First-principles data

LiBa2GaO4 (space group P3221) by r2SCAN → formation energy -2.56 eV per atom
ordered CuAlTe₁.₅Se₀.₅ (space group P222₁, No. 17) by HSE06 → formation energy -0.58 eV per atom